Simulation summary

| crystal | system | functional | remark | total electron-impact ionization cross section at 70 eV [Å²] | total electron-impact ionization cross section at 100 eV [Å²] | total electron-impact ionization cross section at 200 eV [Å²] | total electron-impact ionization cross section at 500 eV [Å²] | total electron-impact ionization cross section at 1000 eV [Å²] |
|---|---|---|---|---|---|---|---|---|
| gaseous [AlI3]2 | name: aluminium triiodide dimer | binary-encounter-Bethe (BEB) theory on G0W0 levels//ωB97X-D3(BJ) | not checked against measurements | 37.1 | 33.6 | 24.0 | 13.0 | 7.61 |
| gaseous C2Cl4 | name: tetrachloroethylene | binary-encounter-Bethe (BEB) theory on G0W0 levels//ωB97X-D3(BJ) | not checked against measurements | 16.9 | 16.3 | 12.6 | 7.27 | 4.37 |
| gaseous SiCl2(OH2) | name: aquadichlorosilicon | binary-encounter-Bethe (BEB) theory on G0W0 levels//ωB97X-D3(BJ) | not checked against measurements | 12.9 | 12.3 | 9.48 | 5.43 | 3.26 |
| gaseous VCl3(OEt) | name: trichloro(ethoxo)vanadium | binary-encounter-Bethe (BEB) theory on G0W0 levels//ωB97X-D3(BJ) | not checked against measurements | 20.7 | 20.3 | 16.2 | 9.59 | 5.83 |
| gaseous GaMe2(dmae) | name: (2-dimethylaminoethoxo)dimethylgallium | binary-encounter-Bethe (BEB) theory on G0W0 levels//ωB97X-D3(BJ) | not checked against measurements | 24.9 | 24.5 | 19.9 | 12.0 | 7.43 |
| gaseous ZnCpMe | name: (cyclopentadienyl)(methyl)zinc | binary-encounter-Bethe (BEB) theory on G0W0 levels//ωB97X-D3(BJ) | not checked against measurements | 17.9 | 17.6 | 14.4 | 8.87 | 5.53 |
| gaseous In(NHMe)3 | name: tris(methylamido)indium | binary-encounter-Bethe (BEB) theory on G0W0 levels//ωB97X-D3(BJ) | not checked against measurements | 22.2 | 21.7 | 17.5 | 10.5 | 6.40 |
| gaseous ZnCpEt | name: (cyclopentadienyl)(ethyl)zinc | binary-encounter-Bethe (BEB) theory on G0W0 levels//ωB97X-D3(BJ) | not checked against measurements | 20.9 | 20.5 | 16.7 | 10.2 | 6.33 |
| gaseous GeF2(NH2) | name: amidodifluorogermanium | binary-encounter-Bethe (BEB) theory on G0W0 levels//ωB97X-D3(BJ) | not checked against measurements | 7.72 | 7.89 | 6.76 | 4.23 | 2.63 |
| gaseous HCO | name: formyl radical | binary-encounter-Bethe (BEB) theory on G0W0 levels//ωB97X-D3(BJ) | not checked against measurements | 3.51 | 3.57 | 3.02 | 1.87 | 1.16 |
| gaseous ZnEt2(OH2) | name: aquadiethylzinc | binary-encounter-Bethe (BEB) theory on G0W0 levels//ωB97X-D3(BJ) | not checked against measurements | 18.1 | 17.9 | 14.8 | 9.15 | 5.72 |
| gaseous SiCl3(NH3) | name: amminetrichlorosilicon | binary-encounter-Bethe (BEB) theory on G0W0 levels//ωB97X-D3(BJ) | not checked against measurements | 17.3 | 16.4 | 12.5 | 7.13 | 4.26 |